Computed values

Within RPBE, Ag_3 cluster on the clean Ti-terminated TiN(111) surface (lowest-energy isomer identified, without surface reaction) (remark: the same calculation in r2SCAN+rVV10 missed its lab check; the slab's magnetism may be an artefact) is found to have a ΔE per atom relative to bulk metal of -0.51 eV and a cluster binding energy per atom with respect to atoms in vacuum (> 0 if bound) of 2.52 eV.

Within PBE0-D3(BJ)/SMD//B3LYP-D4, the aqueous cleavage of the Ge-O bond of Ge(OH)3-OSiH3 (a cluster model of SiGe's oxide) by HF2⁻ with NH4⁺ (microsolvated by 3 additional H2O, c(preassociated etchant) = 1 mol/L, associative path) (remark: this method missed its lab check; the change with temperature is unreliable; the vibrations don't confirm a saddle) is found to have a log₁₀(k<sub>TST</sub>/s⁻¹) per bond (80 °C, [preassociated etchant] = 1 M) of 6.7.

Within PBEsol on r2SCAN+rVV10 geometries, a polar orthorhombic Hf<sub>0.5</sub>Zr<sub>0.5</sub>O<sub>2</sub>(111) thin film (space group Pca2_1) with platinum (111) top and bottom electrodes shorted together (6 cation planes thick, ordered alloy, fcc Pt strained to fit the film, abrupt single-domain model, polarization counted from cubic fluorite, polarized from bottom to top, with one O vacancy in the outermost layer at the top interface, one per 45 Å², neutral cell) (remark: not checked against measurements; an electrode reconstructed) is found to have a defect formation energy of the vacancy (chemical potential from O<sub>2</sub> at 0 K, no correction applied) of 2.59 eV.

Within transition-state theory on RPBE//r2SCAN+rVV10, the etch step *NbOCl2 + *Cl → NbOCl3(g) (the Nb is an adatom, and takes Cl from the terrace) on Nb(110) with 0.8 Cl/nm² on the terrace (1.23 nm^2 surface supercell) (remark: not checked against measurements; a higher saddle may lie on the way; the products lie above the transition state) is found to have a log10[k(25 °C)/s⁻¹] for crossing the barrier of 2.5, a log10[k(250 °C)/s⁻¹] for crossing the barrier of 6.8 and a log10[k(600 °C)/s⁻¹] for crossing the barrier of 9.1.

O-atom loss on electron ionization of gaseous ReO<sub>2</sub>F<sub>3</sub> (products: ReOF<sub>3</sub>⁺ + O + 2 e⁻) was studied in ωB97M-V//ωB97X-D3(BJ) (remark: not checked against measurements), where its thermodynamic energy threshold E<sub>thr</sub> at 0 K equals 15.15 eV.

Within ωB97M-V//r2SCAN+rVV10, the etch step (*Ge)(*Si)SiCl2 + Cl2(g) → (*Si)SiCl3 + *GeCl (Cl2 breaking the Si-Ge back bond; once the site has reacted with 1 Cl2; Ge in place of one of the site's Si neighbours) on (2×1)-reconstructed Si(100) carrying one Cl on every dimer atom (1.18 nm^2 surface supercell) (remark: r2SCAN+rVV10 missed its lab check on barriers; a lower path may exist; includes the strain of a crowded layer) is found to have a barrier height measured from the adsorbed state of 0.63 eV, an energy of the TS referenced to the separated reactants of 0.39 eV, an activation barrier in the reverse direction of 3.01 eV and an effective barrier, defined as the largest rise from any state to a later state of 0.63 eV.

Within r2SCAN, hydrogen interstitial in melt-quenched amorphous InGaZnO<sub>4</sub> (270 K/ps) (in charge state +1, bonded as H–O(In)2 with O–In distances 2.15, 2.19 Å, next O 2.5 Å from H) (remark: a learned potential made the glass; this method's wavenumbers just missed their lab check) is found to have a harmonic O–H stretch wavenumber of 3667 cm^-1, a R_O-H of 0.972 Å and a Bader net charge on hydrogen of 0.59 e.

a single gas-phase pair of neutral Cr and Sb atoms (collision: head-on, energy: CM frame, electronic state: lowest found) was studied in scalar-relativistic CCSD(T) (remark: not checked against measurements), where its apsis of the collision at 1 eV equals 1.978 Å, its apsis of the collision at 3 eV equals 1.864 Å, its apsis of the collision at 10 eV equals 1.656 Å, its apsis of the collision at 30 eV equals 1.412 Å and its apsis of the collision at 100 eV equals 1.126 Å.

interstitial H in amorphous In-Ga-Zn oxide (In:Ga:Zn = 2:3:1) (charge -1, as a hydroxyl whose O is bonded to Ga at 2.08 Å, In at 2.16 Å, In at 2.28 Å, with the next O 2.32 Å from H) was studied in r2SCAN (remark: a learned potential made the glass; this method's wavenumbers just missed their lab check), where its harmonic O–H stretch wavenumber equals 3619 cm^-1, its R_O-H equals 0.972 Å and its Bader net charge on hydrogen equals 0.59 e.

the gas-phase dissociative ionization e⁻ + SiMe2(OSiMe3) → SiMe(OSiMe3) + CH3⁺ + 2 e⁻ was studied in ωB97M-V//ωB97X-D3(BJ) (remark: not checked against measurements), where its thermodynamic energy threshold E<sub>thr</sub> at 0 K equals 11.92 eV.

A hydroxyl's O at an O vacancy holding two H (charge +2) in amorphous phase of In-Ga-Zn-O with 5:1:6 cation stoichiometry was studied in LAK on r2SCAN geometries (remark: such values missed their lab check; a learned potential made the glass; some sites include a lasting rearrangement of the glass), where its mean abs(C_Q) of ¹⁷O over 4 sites equals 3.75 MHz, its 4-site minimum of the magnitude of C_Q = eQV_zz/h for O-17 equals 3.04 MHz, its 4-site maximum of the magnitude of C_Q = eQV_zz/h for O-17 equals 4.12 MHz and its 1σ variation over 4 sites in the unsigned ¹⁷O NMR quadrupolar coupling C_Q equals 0.51 MHz.

In2O3 (Ia-3) with Ge on 3.12% of the In sites (9.5×10²⁰ cm⁻³) (periodic array of neutral dopants, site beside 6 O, at the undoped r2SCAN lattice, site symmetry -3, no spin-orbit coupling) was studied in HSE06 on r2SCAN geometries (remark: not checked against measurements; another form is close in energy, and other methods may prefer it), where its penetration of the Fermi level into the conduction band of the impurity-free host with as many electrons in a uniform positive background equals 1.230 eV.

Within r2SCAN, La,Ta co-doped antipolar orthorhombic Pbca HfO<sub>2</sub> with 6.25% La and 6.25% Ta on the cation sites (stress-free, Hf<sub>28</sub>La<sub>2</sub>Ta<sub>2</sub>O<sub>64</sub> SQS supercell, one configuration) (remark: not checked against measurements) is found to have a pseudocubic lattice parameter, shortest axis of 5.046 Å, an intermediate axis length of the pseudocubic unit cell of 5.098 Å and a longest pseudocubic lattice parameter of 5.249 Å.

Within HSE06-D3(BJ) on r2SCAN+rVV10 geometries, one HF molecule on free-standing monolayer h-BN with a ten-atom hole (two fused rings) whose 8 rim atoms each carry one H (the relaxed defect's two sides differ, and one is called the upper) (remark: r2SCAN+rVV10 missed its lab check on the few such cases measured) is found to have an adsorption energy (in its physisorption well on the upper side, negative if bound) of -0.250 eV.

Si-N bond breaking by HF(aq) in SiCN modeled as a Si(OH)<sub>3</sub>-NHCH<sub>3</sub> cluster (associative attack at 1 molar etchant, with 3 more water molecules included explicitly) was studied in r2SCAN-D4/SMD//B3LYP-D4 (remark: this method missed its lab check; ωB97M-V's Si-N barriers are far below those from measured etch rates), where its largest free energy barrier at 25 °C measured from the reactants or any preceding minimum equals 19.4 kJ/mol and its log10 of the reaction rate per bond in 1/s from the Eyring equation at 25 °C with 1 M etchant equals 9.4.

Within rev-vdW-DF2//r2SCAN+rVV10, the reaction Hf(NMe2)4 → C8H23HfN4* + H* (by C-H scission; Hf(NMe2)4 = tetrakis(dimethylamido)hafnium) at a full inhibitor layer of methanesulfonic acid (bound by MeSO3H → CH3SO3* + ½ H2; 6.1 per nm²) on pristine W(110) (simulation cell cross-section 1.48 nm²) (remark: not checked against measurements; a product has no bond to the surface, and might desorb; includes a rearrangement of the surface; the inhibitors move aside, over an unknown barrier) is found to have a reaction energy to the adsorbed products, relative to the separated reactants of -0.40 eV.